compound  space group  method  result
Cs2RbPuBr6  #14  r2SCAN+U  field gradient Vzz (Cs) -2.55 ×10²¹ V/m²; field gradient's asymmetry (Cs) 0.29; quadrupole coupling size (Cs) 0.212 MHz; highest NQR line (Cs) 0.045 MHz; field gradient Vzz (Rb) 0.94 ×10²¹ V/m²; field gradient's asymmetry (Rb) 0.12
Ag2Ni2TeO6  #12  r2SCAN+U  gap slope with pressure 22.6 meV/GPa; calculated gap slope with log volume -2.46 eV; calculated least direct gap slope with log volume -3.06 eV; log moment slope with log volume 0.04; hydrostatic bulk modulus 109 GPa